Calculated properties

formula	space group	case	functional	remark	result
germanium (Ge)	Fd-3m	periodically ordered alloy containing 1 Se_Ge per 16 Ge lattice sites, neutral Ge15Se supercell, space group F-43m, uniaxial tension along [111], all other stress components relaxed	DFT (r2SCAN)	-	lateral strain normal to both the tensile axis and [1-10] at 1% elongation -0.3 %; lateral strain normal to both the tensile axis and [1-10] at 2.5% elongation -0.6 %; lateral strain normal to both the tensile axis and [1-10] at 5% elongation -1.1 %; lateral strain normal to both the tensile axis and [1-10] at 7.5% elongation -1.6 %; lateral strain normal to both the tensile axis and [1-10] at 10% elongation -1.9 %; lateral strain normal to both the tensile axis and [1-10] at 12.5% elongation -2.1 %
TiN	Fm-3m	ordered alloy with Cr on 1 of 8 Ti sites, neutral Ti7CrN8 cell of symmetry Fm-3m, in tension along [100], other stresses relaxed	DFT (r2SCAN)	the structure may change to another form before the highest stress; the magnetic moment jumps along the path	ε_trans along [010] at ε_axial = +7.5% -1.2 %; ε_trans along [010] at ε_axial = +10% -1.6 %; ε_trans along [010] at ε_axial = +12.5% -1.9 %; ε_trans along [010] at ε_axial = +15% -2.2 %; ε_trans along [010] at ε_axial = +17.5% -2.5 %; ε_trans along [010] at ε_axial = +20% -2.8 %
ZrN	Fm-3m	in compression along [100], other stresses relaxed	DFT (r2SCAN)	-	strain perpendicular to both the compression axis and [010] at 0.8% axial shortening 0.1 %; strain perpendicular to both the compression axis and [010] at 2% axial shortening 0.4 %; strain perpendicular to both the compression axis and [010] at 4% axial shortening 0.8 %; strain perpendicular to both the compression axis and [010] at 6% axial shortening 1.2 %; strain perpendicular to both the compression axis and [010] at 8% axial shortening 1.6 %; strain perpendicular to both the compression axis and [010] at 10% axial shortening 2.2 %
boron nitride (BN)	P63/mmc	layered hexagonal, tensile strain along [2-1-10], remaining stress components relaxed to zero	r²SCAN+rVV10	-	ε_trans along [0001] at ε_axial = +1% 0.0 %; ε_trans along [0001] at ε_axial = +2.5% 0.0 %; ε_trans along [0001] at ε_axial = +5% -0.4 %; ε_trans along [0001] at ε_axial = +7.5% 0.1 %; ε_trans along [0001] at ε_axial = +10% -0.1 %; ε_trans along [0001] at ε_axial = +12.5% -0.7 %
gallium nitride (GaN)	P63mc	periodically ordered alloy containing 1 Mg_Ga per 8 Ga lattice sites, wurtzite-type, uncharged Ga7MgN8 cell in space group P3m1, [0001] tensile loading with all other stresses relaxed to zero	DFT (r2SCAN)	run without spin, though a magnetic state lies lower at the highest stress	ε_trans along [2-1-10] at ε_axial = +13.6% -1.7 %; ε_trans along [2-1-10] at ε_axial = +15% -1.7 %